First-principles data

r²SCAN predicts that the Mo 3d XPS peak of scheelite-type calcium molybdate [I4₁/a] (reference: molybdenum, in space group 229) has a binding energy with respect to the top of the valence band of 229.80 eV, a binding energy shift ΔE_B of 1.90 eV, an initial-state CLS of -0.12 eV and a relaxation contribution to the binding energy shift of 2.01 eV.
r2SCAN+SOC predicts that electrons in Sr2AlO3F [P4/nmm] has a (PF/τ)_max (300 K) of 3.2 ×10¹⁰ W/(m K² s), a (PF/τ)_max (600 K) of 11 ×10¹⁰ W/(m K² s) and a (PF/τ)_max (900 K) of 19 ×10¹⁰ W/(m K² s).